{"compound": "InSiSe3", "space_group": "P-31m", "system": "neutral Se vacancy", "method": "r²SCAN+rVV10 with the RPA's correction", "energy of a vacancy of Se with the RPA's correction [eV]": 2.46}